Calculated properties

Compound	Symmetry	Case	Functional	Remark	Result
TiCo	Pm3̄m, cubic	-	GGA-PBEsol	-	DOS within ~0.2 eV of EF 1.172 states/eV per atom; mean Fermi speed 3.252 10⁵ m/s; electron spin polarization in an energy window around EF 5.23 %; largest local spin magnetic moment μ_spin 0.589 μ_B
Co₂Y₂O₃S₃	P4̄m2, tetragonal	-	PBE+U	-	DOS within ~0.2 eV of EF 0.273 states/eV per atom; electron spin polarization in an energy window around EF 54.73 %; largest local spin magnetic moment μ_spin 2.057 μ_B
YGa3	Pm-3m	-	LDA	-	DOS within ~0.2 eV of EF 0.428 states/eV per atom; G_Hill 45.53 GPa; polycrystalline Young's modulus (Hill) 115.0 GPa; C11 142.3 GPa; C12 50.26 GPa; C44 45.21 GPa
AlZn	Fd3̄m, cubic	using the LiAl cell parameters	r²SCAN	-	DOS within ~0.2 eV of EF 0.340 states/eV per atom; mean Fermi speed 13.61 10⁵ m/s
Ru₂WTi	P4/mmm, tetragonal	biaxial ε∥ = -1.5%, (001) plane	r²SCAN	-	DOS within ~0.2 eV of EF 0.654 states/eV per atom; mean Fermi speed 5.001 10⁵ m/s; direction-averaged in-plane stress σip (positive for tension) -5.895 GPa
SiAs₂CSe₅	P3m1, trigonal	using the GeAs₂CSe₅ cell parameters	LDA	doubtful	DOS within ~0.2 eV of EF 0.273 states/eV per atom
CuEu	Pm3̄m, cubic	-	GGA-PBE	doubtful	DOS within ~0.2 eV of EF 1.460 states/eV per atom; electron spin polarization in an energy window around EF 48.49 %
Mo	Fm-3m	-	GGA-PBE	-	DOS within ~0.2 eV of EF 1.300 states/eV per atom; mean Fermi speed 5.314 10⁵ m/s
SbO₂F	P4/mmm, tetragonal	-	LDA	-	DOS within ~0.2 eV of EF 0.129 states/eV per atom
Ru₂CaSrO₆	I4̄2m, tetragonal	under uniaxial strain of -3% in the [110] direction	GGA-PBEsol	-	DOS within ~0.2 eV of EF 0.580 states/eV per atom; electron spin polarization in an energy window around EF -18.34 %; largest local spin magnetic moment μ_spin 0.782 μ_B; elastic strain energy 8.779 meV atom⁻¹; σ (uniaxial, tension positive) -8.205 GPa
CuNi₄La	P6̄m2, hexagonal	-	GGA-PBEsol	-	DOS within ~0.2 eV of EF 0.945 states/eV per atom; electron spin polarization in an energy window around EF -31.60 %; largest local spin magnetic moment μ_spin 0.185 μ_B
Al₃Pt₂	P3̄m1, trigonal	under an applied pressure of 15 GPa	rSCAN	-	DOS within ~0.2 eV of EF 0.155 states/eV per atom